Calculated properties

CaAuZn$_2$Si (calcium gold zinc silicide) [I4mm, No. 107] by r2SCAN => abs. cross section per particle volume (small sphere in water, 400–700 nm) 13 μm²/μm³, abs. cross section per particle volume (small sphere in water, 700–1350 nm) 8.7 μm²/μm³
Hf$_5$Ge$_3$P [P6$_3$/mcm, No. 193] by r2SCAN => abs. cross section per particle volume (small sphere in water, 400–700 nm) 12 μm²/μm³, abs. cross section per particle volume (small sphere in water, 700–1350 nm) 4.8 μm²/μm³
Ti$_2$RuIn intermetallic [P4/mmm, No. 123] by r2SCAN => abs. cross section per particle volume (small sphere in water, 400–700 nm) 11 μm²/μm³, abs. cross section per particle volume (small sphere in water, 700–1350 nm) 3.1 μm²/μm³
Y2RuPtC [P4/mmm] by r2SCAN => abs. cross section per particle volume (small sphere in water, 400–700 nm) 24 μm²/μm³, abs. cross section per particle volume (small sphere in water, 700–1350 nm) 6.8 μm²/μm³
beta1-Cu3Al [Fm-3m] by r2SCAN => abs. cross section per particle volume (small sphere in water, 400–700 nm) 30 μm²/μm³, abs. cross section per particle volume (small sphere in water, 700–1350 nm) 0.51 μm²/μm³
Ca$_2$YHfBi$_4$ intermetallic [P2/m, No. 10] by r2SCAN+rVV10 => abs. cross section per particle volume (small sphere in water, 400–700 nm) 16 μm²/μm³, abs. cross section per particle volume (small sphere in water, 700–1350 nm) 6.6 μm²/μm³
ScRh2Sn2 [Pmmn] by r2SCAN => abs. cross section per particle volume (small sphere in water, 400–700 nm) 15 μm²/μm³, abs. cross section per particle volume (small sphere in water, 700–1350 nm) 5.9 μm²/μm³
Mg4NiRh5 [P4/mmm] by r2SCAN => abs. cross section per particle volume (small sphere in water, 400–700 nm) 19 μm²/μm³, abs. cross section per particle volume (small sphere in water, 700–1350 nm) 5.0 μm²/μm³
Ca$_5$AuPb$_4$ intermetallic [P4/mmm, No. 123] by r2SCAN => abs. cross section per particle volume (small sphere in water, 400–700 nm) 33 μm²/μm³, abs. cross section per particle volume (small sphere in water, 700–1350 nm) 3.0 μm²/μm³
Rh$_2$Ir$_9$Pt intermetallic [P4/mmm, No. 123] by r2SCAN => abs. cross section per particle volume (small sphere in water, 400–700 nm) 6.8 μm²/μm³, abs. cross section per particle volume (small sphere in water, 700–1350 nm) 1.8 μm²/μm³
Ta$_4$Nb$_3$Mo intermetallic [P4/mmm, No. 123] by r2SCAN => abs. cross section per particle volume (small sphere in water, 400–700 nm) 14 μm²/μm³, abs. cross section per particle volume (small sphere in water, 700–1350 nm) 4.9 μm²/μm³
LaHoPdTe$_3$ (lanthanum holmium palladium telluride) [P2$_1$/m, No. 11] by r2SCAN+rVV10 => abs. cross section per particle volume (small sphere in water, 400–700 nm) 9.3 μm²/μm³, abs. cross section per particle volume (small sphere in water, 700–1350 nm) 1.6 μm²/μm³
Pd2Ge3 [Pnma] by r2SCAN => abs. cross section per particle volume (small sphere in water, 400–700 nm) 12 μm²/μm³, abs. cross section per particle volume (small sphere in water, 700–1350 nm) 3.9 μm²/μm³
Sc$_2$PdPtGa$_4$ intermetallic [Amm2, No. 38] by r2SCAN => abs. cross section per particle volume (small sphere in water, 400–700 nm) 16 μm²/μm³, abs. cross section per particle volume (small sphere in water, 700–1350 nm) 5.5 μm²/μm³
Zr$_6$C$_3$O$_2$ [C2/m, No. 12] by r2SCAN => abs. cross section per particle volume (small sphere in water, 400–700 nm) 23 μm²/μm³, abs. cross section per particle volume (small sphere in water, 700–1350 nm) 5.3 μm²/μm³
Y$_2$ScPd$_2$ intermetallic [P4/mbm, No. 127] by r2SCAN => abs. cross section per particle volume (small sphere in water, 400–700 nm) 24 μm²/μm³, abs. cross section per particle volume (small sphere in water, 700–1350 nm) 5.5 μm²/μm³